First-principles data

Crystal, Symmetry, Functional, Density [g/cm³], Energy above competing phases [meV/atom], Cohesive energy [eV/atom], States at Fermi level [per eV per atom]
Zr₃Mn₄Si₄, Immm, DFT (r2SCAN), 5.87, 33, 5.09, 0.40